First-principles data

compound	space group	case	theory	remark	result	measured
TaPt2S3Se3	P3m1	-2.4% uniaxial strain along [1-100], other dimensions held	rVV10	-	D(E) averaged from about 0.2 eV below to about 0.2 eV above EF 0.272 states/eV per atom; strain-induced change in total energy 5.650 meV/atom; uniaxial stress (+ tensile, − compressive) -3.664 GPa	-
Ti3MoSi2	Fmm2	-1% uniaxial strain along [010]	MS-B86bl	-	D(E) averaged from about 0.2 eV below to about 0.2 eV above EF 0.746 states/eV per atom; strain-induced change in total energy 1.494 meV/atom; uniaxial stress (+ tensile, − compressive) -2.979 GPa	-
monoclinic MoPt2Ni2	C2/m, monoclinic	-	PBEsol	-	D(E) averaged from about 0.2 eV below to about 0.2 eV above EF 0.862 states/eV per atom; shear modulus (VRH average) 111.5 GPa; VRH Young's modulus 294.6 GPa; Poisson's ratio (Hill) 0.321; polycrystalline longitudinal sound velocity 5.279 km/s; aggregate shear-wave velocity VS 2.708 km/s	-
trigonal BaIrRhO6	P312, trigonal	uniaxial [0001] strain of -1%	rev-vdW-DF2	-	D(E) averaged from about 0.2 eV below to about 0.2 eV above EF 0.647 states/eV per atom	-
CdRhPdZn	F-43m	-	PBEsol	-	D(E) averaged from about 0.2 eV below to about 0.2 eV above EF 0.238 states/eV per atom; average Fermi velocity 7.548 10⁵ m/s; shear modulus (VRH average) 55.60 GPa; VRH Young's modulus 150.0 GPa; elastic stiffness coefficient c11 210.3 GPa; elastic stiffness coefficient c12 143.4 GPa	-
Ti2Zr2N3	C2/m	on the lattice of Ti2V2N3	PBEsol	-	D(E) averaged from about 0.2 eV below to about 0.2 eV above EF 0.345 states/eV per atom	-
Nb6InSn	Pm-3	+2% uniaxial strain along [001], other dimensions held	r²SCAN+rVV10	-	D(E) averaged from about 0.2 eV below to about 0.2 eV above EF 1.381 states/eV per atom; strain-induced change in total energy 4.290 meV/atom; uniaxial stress (+ tensile, − compressive) 3.989 GPa	-
orthorhombic W5Ag	Cmmm, orthorhombic	-1% (001) biaxial strain	r²SCAN+D3(BJ)+SOC	-	D(E) averaged from about 0.2 eV below to about 0.2 eV above EF 0.649 states/eV per atom; strain-induced change in total energy 4.737 meV/atom; mean in-plane normal stress in the tension-positive convention -5.071 GPa	-
hexagonal BaCuSn	P-6m2, hexagonal	-	LDA	-	D(E) averaged from about 0.2 eV below to about 0.2 eV above EF 0.839 states/eV per atom; average Fermi velocity 3.641 10⁵ m/s	-
orthorhombic VIr5	Cmmm, orthorhombic	-	LDA	-	D(E) averaged from about 0.2 eV below to about 0.2 eV above EF 0.667 states/eV per atom	-
tetragonal WAgGa	P4/nmm, tetragonal	-	AM05	-	D(E) averaged from about 0.2 eV below to about 0.2 eV above EF 0.300 states/eV per atom	-
tetragonal LaTi2PdIr	I4mm, tetragonal	-	LDA	-	D(E) averaged from about 0.2 eV below to about 0.2 eV above EF 0.743 states/eV per atom	-
tetragonal LaAgSb2	P4/nmm, tetragonal	-	r²SCAN+SOC	-	D(E) averaged from about 0.2 eV below to about 0.2 eV above EF 0.208 states/eV per atom	-
tetragonal MgNbPt2	P4/mmm, tetragonal	-	PBEsol	doubtful	D(E) averaged from about 0.2 eV below to about 0.2 eV above EF 0.403 states/eV per atom; average Fermi velocity 5.907 10⁵ m/s	-
ZrCuAg2	I4/mmm	-	PBEsol	-	D(E) averaged from about 0.2 eV below to about 0.2 eV above EF 0.651 states/eV per atom; average Fermi velocity 3.693 10⁵ m/s; shear modulus (VRH average) 32.23 GPa; VRH Young's modulus 89.40 GPa; elastic stiffness coefficient c11 150.8 GPa; elastic stiffness coefficient c12 120.4 GPa	-
tetragonal HfTiNi2Ge4	P4mm, tetragonal	10 GPa	PBEsol+SOC	-	D(E) averaged from about 0.2 eV below to about 0.2 eV above EF 0.649 states/eV per atom	-
trigonal TiHfSSe3	P3m1, trigonal	0.5 GPa	r²SCAN+rVV10	-	D(E) averaged from about 0.2 eV below to about 0.2 eV above EF 0.101 states/eV per atom	-
L12 Ni3Fe	-	-1.2% (001) biaxial strain	PBEsol	-	D(E) averaged from about 0.2 eV below to about 0.2 eV above EF 0.741 states/eV per atom; average Fermi velocity 2.965 10⁵ m/s; electron spin polarization in an energy window around EF -57.83 %; maximum spin magnetic moment on a single atom 2.854 Bohr magnetons; strain-induced change in total energy 2.874 meV/atom; mean in-plane normal stress in the tension-positive convention -3.886 GPa	unstrained Ni3Fe (Pm-3m): ordered moment = 3 μB (for Fe, ordered alloy, approximate value, neutron scattering)
cubic RuAu3	Pm-3m, cubic	-	BEEF-vdW	doubtful	D(E) averaged from about 0.2 eV below to about 0.2 eV above EF 1.438 states/eV per atom	-
Ge2SSe2Te	P3m1	on the lattice of Zr2SSe2Te	rVV10	-	D(E) averaged from about 0.2 eV below to about 0.2 eV above EF 0.616 states/eV per atom	-
FeCo2In4	I4/mmm	-	PBEsol	doubtful	D(E) averaged from about 0.2 eV below to about 0.2 eV above EF 0.505 states/eV per atom; electron spin polarization in an energy window around EF -46.09 %; shear modulus (VRH average) 61.61 GPa; VRH Young's modulus 156.1 GPa; elastic stiffness coefficient c11 171.9 GPa; elastic stiffness coefficient c12 77.90 GPa	-
hexagonal TiCoSi	P63mc, hexagonal	-	r²SCAN-L	-	D(E) averaged from about 0.2 eV below to about 0.2 eV above EF 0.888 states/eV per atom	-
rhombohedral Sc2SeTe	R3m, rhombohedral	-	r2SCAN	-	D(E) averaged from about 0.2 eV below to about 0.2 eV above EF 0.654 states/eV per atom; average Fermi velocity 2.855 10⁵ m/s; isotropically averaged Drude plasma energy 2.509 eV; ab-plane unscreened plasma frequency 2.748 eV; ωp ∥ c 1.942 eV; product of resistivity and electron mean free path, averaged over directions 26.00 10⁻¹⁶ Ω m²	-
tetragonal Sc2ZrAg3	P4/mmm, tetragonal	-	r2SCAN	-	D(E) averaged from about 0.2 eV below to about 0.2 eV above EF 0.970 states/eV per atom; isotropically averaged Drude plasma energy 4.450 eV; ab-plane unscreened plasma frequency 4.612 eV; ωp ∥ c 4.106 eV; product of resistivity and electron mean free path, averaged over directions 10.10 10⁻¹⁶ Ω m²; in-plane ρ0 × λ (⊥ c) 9.300 10⁻¹⁶ Ω m²	-